Calculated properties

Crystal	System	Functional	Remark	Result
gaseous MoCl4(OEt)⁺	cation of: tetrachloro(ethoxo)molybdenum	ωB97M-V//ωB97X-D3(BJ)	the ion is at best metastable	multiplicity of the electronic ground state 1
gaseous NbMe3⁺	cation of: trimethylniobium	ωB97M-V//ωB97X-D3(BJ)	-	multiplicity of the electronic ground state 2
gaseous CoCl2(NCMe)	name: (acetonitrile)dichlorocobalt	ωB97M-V//ωB97X-D3(BJ)	-	multiplicity of the electronic ground state 4
gaseous RuF6	-	ωB97M-V//PBE0-D3(BJ)	-	ground-state spin multiplicity (2S+1) 3
gaseous Mo(acac)2(OH)2	acac: acetylacetonate	ωB97M-V//ωB97X-V	-	ground-state spin multiplicity (2S+1) 3
gaseous Fe(OAc)2	-	ωB97M-V//PBE0-D3(BJ)	-	ground-state spin multiplicity (2S+1) 5
gaseous IrF2(NH2)⁻	anion of: amidodifluoroiridium	ωB97M-V//ωB97X-D3(BJ)	-	multiplicity of the electronic ground state 2
gaseous Ru(allyl)2⁻	anion of: bis(allyl)ruthenium	ωB97M-V//ωB97X-D3(BJ)	-	multiplicity of the electronic ground state 2
gaseous Fe(OH)⁺	cation of: hydroxoiron	ωB97M-V//ωB97X-D3(BJ)	-	multiplicity of the electronic ground state 5
gaseous Co(OH)⁻	anion of: hydroxocobalt	ωB97M-V//ωB97X-D3(BJ)	-	multiplicity of the electronic ground state 4
gaseous Ru(C2Me2)(CO)3⁺	cation of: (2-butyne)tricarbonylruthenium	ωB97M-V//ωB97X-D3(BJ)	-	multiplicity of the electronic ground state 2
gaseous Os(CO)3	-	ωB97M-V//PBE0-D3(BJ)	-	ground-state spin multiplicity (2S+1) 1
gaseous Co(CH3C(O)CHC(CH2)O)(acac)	acac: acetylacetonate	ωB97M-V//ωB97X-D3(BJ)	-	ground-state spin multiplicity (2S+1) 5
gaseous Fe(C4H6)(CO)2⁺	cation of: (butadiene)dicarbonyliron	ωB97M-V//ωB97X-D3(BJ)	a ground state's spin is unsure	multiplicity of the electronic ground state 2
gaseous NbMe2	name: dimethylniobium	ωB97M-V//ωB97X-D3(BJ)	-	multiplicity of the electronic ground state 4
gaseous VO(OMe)2⁺	cation of: dimethoxooxovanadium	ωB97M-V//ωB97X-D3(BJ)	-	multiplicity of the electronic ground state 1
gaseous V(vinyl)Cl3⁻	anion of: trichloro(vinyl)vanadium	ωB97M-V//ωB97X-D3(BJ)	-	multiplicity of the electronic ground state 3
gaseous Si(OMe)	name: methoxosilicon	ωB97M-V//ωB97X-D3(BJ)	-	multiplicity of the electronic ground state 2
gaseous CoCl2(PMe3)⁻	anion of: dichloro(trimethylphosphine)cobalt	ωB97M-V//ωB97X-D3(BJ)	-	multiplicity of the electronic ground state 3
gaseous RuH2(PF3)2	name: dihydridobis(trifluorophosphine)ruthenium	ωB97M-V//ωB97X-D3(BJ)	-	multiplicity of the electronic ground state 1
gaseous IrO3⁺	cation of: iridium trioxide	ωB97M-V//ωB97X-D3(BJ)	-	multiplicity of the electronic ground state 1
gaseous Ru(hfac)2	hfac: hexafluoroacetylacetonato	ωB97M-V//PBE0-D3(BJ)	-	ground-state spin multiplicity (2S+1) 3
gaseous PdF2	-	ωB97M-V//PBE0-D3(BJ)	spin-orbit coupling is treated only roughly; a ground state's spin is unsure	ground-state spin multiplicity (2S+1) 3
gaseous In(MeCp)Me⁻	rearranged, anion of: methyl(methylcyclopentadienyl)indium	ωB97M-V//ωB97X-D3(BJ)	-	multiplicity of the electronic ground state 1
gaseous FeCp⁺	cation of: (cyclopentadienyl)iron	ωB97M-V//ωB97X-D3(BJ)	-	multiplicity of the electronic ground state 5
gaseous MoCpH(CO)	name: carbonyl(cyclopentadienyl)hydridomolybdenum	ωB97M-V//ωB97X-D3(BJ)	-	multiplicity of the electronic ground state 1
gaseous BiMe⁺	cation of: methylbismuth	ωB97M-V//ωB97X-D3(BJ)	-	multiplicity of the electronic ground state 2
gaseous Bi(NH2)	name: amidobismuth	ωB97M-V//ωB97X-D3(BJ)	-	multiplicity of the electronic ground state 3
gaseous SeF	-	ωB97M-V//PBE0-D3(BJ)	-	ground-state spin multiplicity (2S+1) 2
gaseous Co(OSi(OH)3)(CO)2	-	ωB97M-V//ωB97X-D3(BJ)	-	ground-state spin multiplicity (2S+1) 3
gaseous CH2CHO⁻	anion of: vinoxy radical	ωB97M-V//ωB97X-D3(BJ)	-	multiplicity of the electronic ground state 1
gaseous GeMe(OH)	name: hydroxo(methyl)germanium	ωB97M-V//ωB97X-D3(BJ)	-	multiplicity of the electronic ground state 1